Calculated properties

amorphous InGaZnO4 generated with a cooling rate of 270 K/ps, O atom (of a hydroxyl; neighbours Zn at 2.00 Å (which has 4 O), In at 2.16 Å (5 O), In at 2.60 Å (6 O); H at 0.977 Å; 0.98 Å from the defect) at interstitial H (charge +1; as a hydroxyl; nearest metals Zn at 2.3 Å, In at 2.5 Å, Zn at 2.8 Å, In at 2.9 Å and Zn at 3.1 Å), spectrum broadened by 1 eV, photon energies calibrated using the experimental ZnO peak
functional: r2SCAN with a full core hole
remark: such values missed their lab check; a learned potential made the glass
onset of the O K-edge absorption (where the cross-section reaches 0.25 Mb): 533.37 eV
centroid of the O K-edge absorption (over 528 to 548 eV): 539.17 eV
peak energy of the O K-edge absorption (1st of 2 peaks): 535.8 eV
peak energy of the O K-edge absorption (2nd of 2 peaks): 539.3 eV